PbCdSe2 (space group R-3m) by PET-MAD-S 1.6 (machine-learned potential) -> shear modulus (Hill average) 23.74 GPa, Young's modulus (Hill average) 62.59 GPa, elastic constant C11 86.52 GPa, elastic constant C12 44.21 GPa, elastic constant C13 42.58 GPa, elastic constant C33 85.71 GPa